Simulation summary

compound; system; method; remark; equilibrium charge state for EF = E_VBM of a-InGaZn4O7 [e]; stable charge state with the Fermi level at the conduction band minimum of a-InGaZn4O7 [e]
regular O atom (as a self-trapping site) near the interface of amorphous HfO2 on amorphous InGaZn4O7; 3.7 Å from interface 1 in a-HfO2, coordinated by 2 Hf; DFT-r2SCAN; "one site in one model; shallow levels aren't counted"; 1; 0.00
N substituting for O near the a-Al2O3/a-InGaZn4O7 interface; at a depth of 0.3 Å in amorphous Al2O3 from interface 1; HISS; "one site in one model; shallow levels aren't counted; includes a wider rearrangement of the stack; a more oxidized form may be more stable; a charge that is stable in HSE06 wasn't tried in r2SCAN"; 5; -1